Compound	Symmetry	System	Theory	Remark	Result
Ni at the coincidence heterointerface formed by Ta-terminated trigonal Ta2N(0001) and Cu(111)	-	area per solute 0.72 nm², supercell with 13:9 surface cells, rotation angle 13.9°, in-plane strains in Ta2N of -1.2% and -1.2%	RPBE	the same calculation in r2SCAN missed its lab check; an idealized interface, with no sites tried inside the Ta2N; the conductor would break within itself first	free-surface minus interface segregation energy per solute atom (Rice-Wang, negative = embrittling), with the solute on the Ta2N fracture surface -0.09 eV
ZnTe (F-43m) with I on 3.12% of the Te sites (5.6×10²⁰ cm⁻³)	-	periodic array of neutral dopants, at the undoped r2SCAN+rVV10 lattice, no spin-orbit coupling	TASK on r²SCAN geometries	not checked against measurements; the sampled k-points may miss some valleys	Fermi energy EF above the conduction-band minimum (CBM) 0.484 eV
Ce-doped MgZnO2 (Pmc2₁), 6.25% Ce_Zn, 1.3×10²¹ cm⁻³	-	non-SOC calculation, ordered alloy host at its undoped r2SCAN lattice constants, periodic neutral impurity array	r2SCAN	not checked against measurements; dopant states pin the Fermi level, so the carrier count is an estimate	mean energy of the second-lowest majority-spin Ce f level in the conduction band (above the valence band edge) 4.83 eV; bottom of the second-lowest majority-spin Ce f level in the conduction band (above the valence band edge) 4.29 eV; top of the second-lowest majority-spin Ce f level in the conduction band (above the valence band edge) 5.33 eV; filling of the second-lowest majority-spin Ce f level in the conduction band 0.0 %; share on Ce of the second-lowest majority-spin Ce f level in the conduction band 88 %
Mo3Al	Pm-3n	He migration by the interstitial mechanism	RPBE + harmonic transition-state theory on rescaled r²SCAN geometries and vibrations	not checked against measurements; most of the impurity would be trapped at vacancies, so a measured diffusivity would be lower	base-10 logarithm of the diffusivity D (m²/s) at 100 °C -9.4; base-10 logarithm of the diffusivity D (m²/s) at 400 °C -8.2; base-10 logarithm of the diffusivity D (m²/s) at 800 °C -7.7; Arrhenius activation energy Ea of diffusion at 400 °C 0.19 eV; log10 of the diffusion pre-exponential factor D0 (m²/s) at 400 °C -6.7
gaseous BF(OH2)	-	name: aquafluoroboron	G0W0@ωB97X-D3(BJ)//ωB97X-D3(BJ)	-	EB of occupied level 1 (numbered from the HOMO, degenerate levels grouped) 10.6 eV; EB of occupied level 2 (numbered from the HOMO, degenerate levels grouped) 12.8 eV; EB of occupied level 3 (numbered from the HOMO, degenerate levels grouped) 14.8 eV; EB of occupied level 4 (numbered from the HOMO, degenerate levels grouped) 18.1 eV; EB of occupied level 5 (numbered from the HOMO, degenerate levels grouped) 19.0 eV
molybdenum disilicide	I4/mmm	-	r2SCAN	-	average Bader atomic charge, Mo 0.13 e; average Bader atomic charge, Si -0.07 e
ScF3 in its bulk form	Pm-3m	etch reaction ScF3(s) + 2 CH3SH(g) → ScF(SCH3)2(g) + 2 HF(g)	RPBE//r²SCAN+rVV10	only r2SCAN+rVV10 has a lab check's verdict	net reaction energy per atom removed 4.39 eV
amorphous HfO2 surface bearing 6.7 OH groups per nm²	-	reaction O-H* + TaCl5 → O-TaCl4* + HCl (first ligand exchange), surface supercell of 1.19 nm²	RPBE//r²SCAN+rVV10	not checked against measurements; one patch of a glass that a learned potential made; other bonds change too	adsorption energy before reaction (negative if bound) -0.40 eV